Computed values

| Formula | Symmetry | Method | Computed minimum direct energy gap [eV] |
|---|---|---|---|
| ZrCs<sub>2</sub>Cl<sub>3</sub>I<sub>3</sub> | R3m, no. 160 | HSE06@PBE | 3.337 |